CuAu-ordered Ga₀.₅Al₀.₅As (#115), C_Al defect, an ordered alloy by hybrid DFT (HSE06) (remark: this method missed its lab check) => most positive stable charge state 1 e, minimum stable charge state -1 e
clean AlN(0001)-2×2 with Al adatoms, reaction H2O(g) → OH* + H* (dissociative adsorption; OH goes to the Al rest atom and H to the Al adatom) at an adatom and the nearest rest atom (bare Al and bare Al), 1.00 nm² cell by RPBE//r2SCAN+rVV10 (remark: r2SCAN+rVV10 missed its lab check on barriers) => activation energy E_a measured from the adsorbed state 0.33 eV, barrier height measured from the separated reactants -0.86 eV, reverse barrier height 1.15 eV
the gas-phase reaction BMe2Ph → BMe2 + Ph by a collision-limit estimate on ωB97M-V//PBE0-D3(BJ) (remark: not checked against measurements) => upper-bound log10 k(p→∞) at 200 °C, with k in s⁻¹ -34.6, upper-bound log10 k(p→∞) at 300 °C, with k in s⁻¹ -25.1, upper-bound log10 k(p→∞) at 400 °C, with k in s⁻¹ -18.4
hydroxylated α-cristobalite SiO₂(101) (single silanols, 4.9 OH/nm²), reaction O-SiH(NMe2)2* + OH → O-Si(NMe2)2* + H2O (hydrogen abstraction by a radical; following O-H* + SiH(NMe2)3 → O-SiH(NMe2)2* + HNMe2; the grafted Si is bonded to one O of the surface), 1.63 nm² cell by HSE06-D3(BJ)//r2SCAN+rVV10 (remark: not checked against measurements) => reaction energy after byproduct desorption, relative to the separated reactants -1.14 eV, ΔE (separated reactants → adsorbed products, before desorption) -1.36 eV, volatile by-product desorption energy 0.22 eV
the reaction MoCl2* + H* → MoCl* + HCl* on Mo(111) by harmonic transition-state theory on r2SCAN+rVV10//rev-vdW-DF2 (remark: the same calculation in rev-vdW-DF2 missed its lab check on barriers; only an estimate, as no saddle converged; a reactant or product has no intact minimum) => log10 of the forward rate constant in site⁻¹ s⁻¹ at 200 °C and unit coverages -22.7, log10 of the forward rate constant in site⁻¹ s⁻¹ at 300 °C and unit coverages -16.3, log10 of the forward rate constant in site⁻¹ s⁻¹ at 400 °C and unit coverages -11.9
gaseous Ru(NH2)2, name: diamidoruthenium by binary-encounter-Bethe (BEB) theory on Hartree-Fock orbitals with an ωB97M-V threshold (remark: not checked against measurements; Hartree-Fock's electronic state may differ from DFT's; a ground state's spin is unsure) => total electron-impact ionization cross section Q_ion(8 eV) 0.0524 Å², total electron-impact ionization cross section Q_ion(10 eV) 0.303 Å², total electron-impact ionization cross section Q_ion(12 eV) 1.04 Å², total electron-impact ionization cross section Q_ion(15 eV) 2.42 Å², total electron-impact ionization cross section Q_ion(20 eV) 4.74 Å², total electron-impact ionization cross section Q_ion(30 eV) 7.88 Å²
interstitial O in amorphous In2O3, at a site where it rests at charge 0 as a peroxide ion, with O bonded to In at 2.21 Å, In at 2.45 Å, In at 2.57 Å, and O bonded to In at 2.18 Å, In at 2.23 Å by HISS (remark: a learned potential made the glass; not checked against measurements, and a related check on crystals missed; a single hole may be bound too weakly; one site in one model; a lower form of another sort isn't counted) => E_CBM - E(0/−) 0.09 eV, E_CBM - E(−/2−) 1.48 eV, E(0/−) - E_VBM 2.84 eV, E(−/2−) - E_VBM 1.46 eV
zircon-type HfSiO₄, N_O–v_O pair, charge 0, spin 1/2, about Cs symmetry, nucleus: Hf with 6 O at 2.05 to 2.26 Å and 1 N at 2.11 Å, 3.05 Å from the atom with the most spin by hybrid DFT (HSE06) (remark: this charge is never the stable one) => atomic spin population (Voronoi partitioning) 0.034 electrons, d-projected spin magnetization within the atom's PAW sphere 0.016 electrons
Al(acac)Cl adsorbed on Al-terminated RuAl(100), acac: acetylacetonate by rev-vdW-DF2 => shortest bond between an Al atom of the adsorbate and an Al atom of the surface 2.58 Å, shortest interfacial Al–Ru bond, adsorbate Al to surface Ru 2.62 Å, shortest interfacial O–Al bond, adsorbate O to surface Al 1.86 Å, shortest interfacial C–Al bond, adsorbate C to surface Al 2.20 Å, r_max(C–C), adsorbate-internal bonds 1.52 Å, maximum Al-O bond length within the adsorbate 1.86 Å
amorphous HfO₂/monolayer MoS₂ stack, Hf atom (bonded to 5 O at 1.96 to 2.11 Å; 3.3 Å from the defect's centre; 2.1 Å into the amorphous HfO2 from the interface) at an O dangling bond (backed by one Hf) (charge +1; 2.4 Å into the amorphous HfO2 from the interface) in a stack by PBEsol ΔSCF on HSE06+D3(BJ) geometries (remark: atoms' shifts narrowly missed their lab check; one small model of the interface; atoms move off their sites; the frozen core made Hf's shifts 21% too large in test molecules) => Hf 4f core-level shift with respect to the mean binding energy in the interior of a-HfO₂ without the defect -0.15 eV, ΔE_init(Hf 4f) relative to the mean binding energy inside defect-free a-HfO₂ -0.14 eV, Hf 4f CLS, screening part (ref. mean line inside defect-free a-HfO₂) -0.01 eV
gaseous GaMe(OH)2, name: dihydroxo(methyl)gallium by ωB97M-V//ωB97X-D3(BJ) => O 2p weight in the hole orbital created by vertical ionization 45 %, C 2p weight in the hole orbital created by vertical ionization 41 %, RMS radius of the vertically ionized orbital 1.9 Å
gas-phase dissociative electron attachment e⁻ + ZnH(OEt) → ZnH + OEt⁻ by B2GP-PLYP-D3(BJ)//ωB97X-D3(BJ) (remark: not checked against measurements) => 0 K thermochemical threshold energy 2.14 eV
Ru (0001), bare, reaction Ru(EtCp)2 → C14H17Ru* + H* (by C-H scission; Ru(EtCp)2 = bis(ethylcyclopentadienyl)ruthenium) at a full inhibitor layer of butanoic acid (bound by nPrCOOH → C4H7O2* + ½ H2; 6.3 per nm²), less one molecule per cell,, 1.57 nm² cell, gas at 10 Pa by transition-state theory on r2SCAN+rVV10 (remark: not checked against measurements; an unconfirmed saddle; the inhibitors move aside, over an unknown barrier; with estimated vibrations) => activation energy for reaction out of the adsorbed state from the Arrhenius equation at 250 °C 1.77 eV, log10 of the frequency factor for reaction of the adsorbed molecule in s⁻¹ at 250 °C 12.8, lg(k/s⁻¹) for the reaction starting from the adsorbed state, 250 °C -4.2, log10 of the back-reaction rate constant in s⁻¹ at 250 °C 6.9, decadic logarithm of the reaction probability per incident molecule at 250 °C -18.5
c-Si, S_Si–Clᵢ pair, charge 0, spin 1/2, about Cs symmetry, nucleus: Cl with 1 Si at 2.09 Å, part of the defect, 2.76 Å from the atom with the most spin by hybrid DFT (HSE06) (remark: the isotropic part lacks core polarization; in a test radical the isotropic part was over 25% off the all-electron value) => smallest-magnitude principal component of A(³⁵Cl) 77.7 MHz, ³⁵Cl HFC tensor principal component (intermediate in magnitude) 82.8 MHz, largest-magnitude principal value of the ³⁵Cl hyperfine tensor 83.7 MHz
gas-phase dissociative ionization e⁻ + Hf(NMe2)2(OiPr) → Hf(NMe2)(OiPr) + NMe2⁺ + 2 e⁻ by PBE0-D3(BJ)//ωB97X-D3(BJ) (remark: not checked against measurements; a ground state's spin is unsure; the ion is taken intact, though it has a lower isomer) => 0 K thermochemical threshold energy 12.44 eV
amorphous In-Ga-Zn oxide (In:Ga:Zn = 4:1:1), O atom (neighbours In at 2.03 Å (which has 5 O), In at 2.09 Å (5 O), In at 2.19 Å (6 O); 2.68 Å from the defect) at an O vacancy (charge +2; the missing O was bonded to 3 In and 1 Ga; nearest metals Ga at 2.1 Å, In at 2.5 Å, In at 2.5 Å, In at 2.6 Å and Zn at 2.8 Å), 1 eV broadening, energy scale calibrated to ZnO's measured peak by LAK with a full core hole on r2SCAN geometries (remark: such values missed their lab check; a learned potential made the glass) => photon energy at which the O K-edge absorption cross section first reaches 0.25 Mb 530.61 eV, center of mass of the O K-edge XAS spectrum between 528 and 548 eV 538.09 eV, energy of the 1st of 4 peaks in the oxygen K-edge X-ray absorption spectrum 531.6 eV, hν at the 2nd of 4 O K-edge absorption maxima 534.9 eV, O K-edge absorption peak energy (3rd of 4 peaks) 536.8 eV, energy of the 4th of 4 peaks in the oxygen K-edge X-ray absorption spectrum 538.6 eV